When B trapped at a vacancy of Ti in TiSi2 in Cmcm (B next to 3 Si and 3 Ti, host Si displaced off the lattice sites) is calculated with r2SCAN meta-GGA, the d_min(B-Si) is 2.01 Å, the d_min(B-Ti) is 2.42 Å, the off-centre distance of boron from the closest ideal silicon site (vacated) is 0.44 Å and the d(B–nearest vacant Ti site) is 2.9 Å.